## Mn4Zn3GaGe4 (space group Amm2)
DFT-PBEsol results
energy of mixing from MnGaGe and MnZnGe in the I4/mmm structure: -3.365 meV/atom
Poisson's ratio (Hill average): 0.281
longitudinal speed of sound in a polycrystal: 5.256 km/s
transverse speed of sound in a polycrystal: 2.899 km/s
elastic Debye temperature: 396.9 K